Calculated properties

| formula | symmetry | case | theory | remark | calculated electronic band gap [eV] |
|---|---|---|---|---|---|
| AuSi6F5 | Cmcm | - | rSCAN | doubtful: the gap is so narrow that the bands may be crossed or inverted | 0.14 |
| AlNiMg₂ | P6₃/mmc | +1.5% uniaxial deformation along [11̄00] | HSE06 | - | 0.00 |
| NiZr₂GeSi | C2/m | +1.2% isotropic strain within the (001) plane | r2SCAN+rVV10 | - | 0.00 |
| CoMoV₃Ti₃ | Fmmm | - | HSE06 | - | 0.00 |
| Zn₃SSe₂ | P3m1 | - | HSE12 | - | 2.91 |
| AlB3As4 | R3m | +2% uniaxial strain along [1-100] | HSE06 | - | 0.67 |
| CdK₂SiTe₄ | I4̄2m | +1% isotropic strain within the (110) plane | PBEsol | - | 0.96 |
| Sn₂Zr₂S₅Se₃ | P3m1 | - | HSE06+D3 | - | 1.28 |